Simulation summary

YbTh(PO₄)₂ (Pc, No. 7), temperature: 300 by r²SCAN -> lattice contribution to the c-axis thermal conductivity at 300 K from Boltzmann transport theory at the r2SCAN level 2.61 W/(m·K)
Cs₂PoO₃ (P2₁/c, No. 14), temperature: 300 by r²SCAN -> lattice contribution to the c-axis thermal conductivity at 300 K from Boltzmann transport theory at the r2SCAN level 0.72 W/(m·K)
spinel Y₂CdS₄, temperature: 300 by r²SCAN -> lattice contribution to the c-axis thermal conductivity at 300 K from Boltzmann transport theory at the r2SCAN level 6.03 W/(m·K)
zinc blende BeO, temperature: 300 by r²SCAN -> lattice contribution to the c-axis thermal conductivity at 300 K from Boltzmann transport theory at the r2SCAN level 458.44 W/(m·K); vs measured: BeO (P63mc): thermal conductivity = 209 W/(m K) (311 K)
Ra2TiO4 (P21/c), temperature: 300 by r²SCAN -> lattice contribution to the c-axis thermal conductivity at 300 K from Boltzmann transport theory at the r2SCAN level 0.73 W/(m·K)
LiCdVO₄ (Cmcm, No. 63), temperature: 300 by r²SCAN -> lattice contribution to the c-axis thermal conductivity at 300 K from Boltzmann transport theory at the r2SCAN level 6.19 W/(m·K)
CaH₂ (Fm3̄m, No. 225), temperature: 300 by r²SCAN -> lattice contribution to the c-axis thermal conductivity at 300 K from Boltzmann transport theory at the r2SCAN level 22.16 W/(m·K)
Au₃NbTe₄ (P4̄3m, No. 215), temperature: 300 by r²SCAN -> lattice contribution to the c-axis thermal conductivity at 300 K from Boltzmann transport theory at the r2SCAN level 2.54 W/(m·K)